DFT results

compound; space group; system; theory; remark; ¹⁷O Fermi contact term [MHz]; anisotropic ¹⁷O hyperfine coupling constant b (A∥ = a + 2b) [MHz]
HfZrO4 (hafnium zirconate); Pc, monoclinic; La-Al pair (La_Hf–Al_Hf), polar orthorhombic phase, Hf and Zr in alternate (001) planes, charge -1, spin 1/2, about C1 symmetry, nucleus: O with 1 Al at 1.88 Å, 1 Zr at 2.28 Å and 1 La at 2.60 Å, with the most spin; r²SCAN on HSE06 geometries; "this charge is never the stable one; in a test radical the isotropic part was over 25% off the all-electron value"; -89.3; -91.4